Ta2MoCo in Fm-3m, No. 225, (110) facet, 6.7 Å thick film
functional: DFT-PBE
work function: 4.60 eV

hcp Cu in P6_3/mmc, No. 194, (0001) facet, 10.5 Å thick film
functional: PW91
work function: 4.44 eV
experiment: Cu (Fm-3m): work function = 4.4 eV (solid, thermionic emission)

CsCl-type ScRu, (110) facet, 9.1 Å thick film
functional: DFT-PBE
work function: 3.99 eV

Fe2PtNi in Pmmm, (110) surface, 8.5 Å film
functional: DFT-PBEsol
work function: 5.13 eV

TaWS3Se in C2/m, No. 12, freestanding sheet, 2 layers thick
functional: r2SCAN+rVV10
work function: 5.98 eV

half-Heusler MnPtSb, (110) facet, 6.6 Å thick film
functional: BLYP
work function: 4.05 eV

Rh, (110)-oriented film, film thickness ~8 Å
functional: DFT-PBE
work function: 4.53 eV

TiNbO4 in Cmmm, No. 65, (100) facet, 10.0 Å thick film
functional: DFT-PBE
work function: 4.74 eV

FeB in Pnma, (001) surface, 7.9 Å film
functional: DFT-PBEsol
work function: 4.85 eV
experiment: FeB (Pnma): work function = 3.6 eV

La2Ni2Ga3Al in Cmmm, No. 65, (100) facet, 10.6 Å thick film
functional: DFT-PBE
work function: 3.81 eV

PtPdGe2 in P21/m, (010) surface, 7.3 Å film
functional: DFT-PBEsol
work function: 4.72 eV

CuSe, (110)-oriented film, around 8 angstroms thick, outermost selenium swapped out for oxygen
functional: DFT-r2SCAN
work function: 5.59 eV

Hf3S5Te in Cm, sheet, 2 layers
functional: PBE+D3(BJ)
work function: 4.96 eV

Fe2NiNO in I4mm, No. 107, (110) facet, 5.9 Å thick film
functional: DFT-PBE
work function: 4.30 eV

WP, (100)-oriented film, film thickness ~9 Å
functional: DFT-r2SCAN
work function: 5.01 eV

GeS2, gallium replacing germanium in a sheet, 8.33% Ga-doped
functional: DFT-PBEsol
work function: 5.63 eV

SrCu2Ge2 in I4/mmm, No. 139, (100) facet, 8.4 Å thick film
functional: PBE+D3(BJ)
work function: 3.92 eV

TaMo4 in I4/m, No. 87, (110) facet, 9.9 Å thick film
functional: rev-vdW-DF2
work function: 4.10 eV

AgIn in P3m1, No. 156, (11-20) facet, 7.8 Å thick film
functional: DFT (LDA)
work function: 4.23 eV

Nb2RuPt in P4/mmm, (110) surface, 8.1 Å film
functional: DFT (LDA)
work function: 4.40 eV

θ-TaN in P-6m2, (11-20) surface, 7.3 Å film
functional: DFT-PBEsol
work function: 4.49 eV
experiment: TaN (phase not stated): work function = 4.3 eV (film, approximate, gate metal)

Co3PdGe4 in C2/m, No. 12, (100) facet, 17.3 Å thick film
functional: DFT-PBE
work function: 4.57 eV

hexagonal TaSi2, (0001) facet, 10.9 Å thick film
functional: vdW-DF-cx
work function: 4.32 eV
experiment: TaSi2 (P6222): work function = 4.71 eV (298 K)

BaFeCoAs2 in I-4m2, (100) surface, 7.8 Å film
functional: optB86b-vdW
remark: doubtful
work function: 3.88 eV

Zr2CN in R-3m, No. 166, (10-10) facet, 3.8 Å thick film
functional: DFT (LDA)
work function: 2.98 eV

orthorhombic PtSi in Pnma, (001) surface, 8.9 Å film
functional: DFT-PBE
work function: 4.68 eV
experiment: PtSi (Pnma): work function = 4.97 eV

Zn, (10-10) film, about 11 Å thick, with Pb for the outermost Zn
functional: DFT-PBEsol
work function: 3.74 eV

C54 TiSi2 in Fddd, (001) surface, 10.6 Å film
functional: DFT-PBEsol
work function: 3.76 eV
experiment: TiSi2 (Fddd): work function = 3.95 eV

YCl in R-3m, No. 166, freestanding sheet, 1 monolayer
functional: r2SCAN+rVV10
work function: 4.67 eV

IrRhAl2 in P4/mmm, No. 123, (110) facet, 8.4 Å thick film
functional: DFT-r2SCAN
work function: 5.02 eV

TiGeSi in Fdd2, No. 43, (100) facet, 6.1 Å thick film
functional: DFT-r2SCAN
work function: 4.08 eV

MgPb in Pmma, No. 51, (100) facet, 13.3 Å thick film
functional: DFT-r2SCAN
work function: 3.77 eV